Calculated properties

Q: What does r2SCAN+rVV10//rev-vdW-DF2 give for the reaction SiOC(CH3)(CHC(CH3)(O))* → acac* + Si* on Co(0001) (acac: acetylacetonate) (remark: the same calculation in rev-vdW-DF2 missed its lab check)?
A: The activation barrier relative to the adsorbed reactant is 0.42 eV.

Q: What does RPBE//rev-vdW-DF2 give for B2* dissociation to 2 B* on Mo(110) (remark: the saddle has no imaginary mode on a rigid slab)?
A: The activation barrier relative to the adsorbed reactant is 0.51 eV.

Task: estimate the r2SCAN+rVV10//rev-vdW-DF2 result for surface decomposition of SiHF₃* to SiHF₂* + F* on the Si termination of NiSi₂(111) (remark: the same calculation in rev-vdW-DF2 missed its lab check).
Answer: activation barrier relative to the adsorbed reactant 1.11 eV and ETS − E(gas-phase reactant) 0.88 eV

Q: What does r2SCAN+rVV10//rev-vdW-DF2 give for the surface reaction CCO_ads → CO_ads + C_ads over Pt(111) (remark: the same calculation in rev-vdW-DF2 missed its lab check)?
A: The activation barrier relative to the adsorbed reactant is 0.74 eV.

Q: What does rev-vdW-DF2 give for the reaction Al(CH3CH(CH2)CH3)(EtCp)* → Al(EtCp)* + CH3CH(CH2)CH3* on Al/Co-terminated CoAl(110) (remark: this method missed its lab check; the program warned about an electronic state)?
A: The activation barrier relative to the adsorbed reactant is 0.90 eV.

Task: estimate the RPBE//rev-vdW-DF2 result for the reaction CH2CHCH2* → CH2CCH2* + H* on Al-terminated θ-CuAl2(001).
Answer: activation barrier relative to the adsorbed reactant 1.46 eV

Q: What does optB88-vdW//rev-vdW-DF2 give for surface decomposition of CHOH* to HCO* + H* on the Si termination of NbSi₂(10-12) (remark: the same calculation in rev-vdW-DF2 missed its lab check; the surface itself rearranges)?
A: The activation barrier relative to the adsorbed reactant is 0.48 eV.

Task: estimate the optB88-vdW//rev-vdW-DF2 result for surface decomposition of MoF₄* to MoF₃* + F* on the Si termination of Mo₅Si₃(110) (remark: the same calculation in rev-vdW-DF2 missed its lab check; the saddle is mainly another motion than the bond's breaking; further bonds break past the saddle).
Answer: activation barrier relative to the adsorbed reactant 0.26 eV

Task: estimate the optB88-vdW//rev-vdW-DF2 result for the surface reaction Al(CH₃CH(CH₂)CH₃)3Cl(ads) → Al(CH₃CH(CH₂)CH₃)3(ads) + Cl(ads) on Al₃Sc(111) with mixed Al/Sc termination (remark: the same calculation in rev-vdW-DF2 missed its lab check; only an estimate, as no saddle converged).
Answer: activation barrier relative to the adsorbed reactant 0.21 eV

Q: What does RPBE//rev-vdW-DF2 give for the reaction CH3O* → HCHO* + H* on N/Ti-terminated TiN(100)?
A: The activation barrier relative to the adsorbed reactant is 1.93 eV.

Q: What does rev-vdW-DF2 give for the reaction (Cp)* → CHCHCHCHCH* on Ir(111) (remark: this method missed its lab check)?
A: The activation barrier relative to the adsorbed reactant is 1.13 eV.

Q: What does RPBE//rev-vdW-DF2 give for the reaction tmeda* → CH3N(CH3)CH2CHN(CH3)CH3* + H* on Ni/Si-terminated NiSi(010) (axes b < a < c) (tmeda: tetramethylethylenediamine) (remark: the reactant is unbound in this method, so this means little)?
A: The activation barrier relative to the adsorbed reactant is 0.90 eV.